## monoclinic HfO2 (P21/c), Rh on Hf's site, charge +2, spin 3/2, about C1 symmetry, nucleus: O with 3 Hf at 2.16 to 2.21 Å, 2.85 Å from the atom with the most spin
HSE06 results
remark: a lower, rearranged state exists
integrated p spin density inside the atomic PAW sphere: 0.643 electrons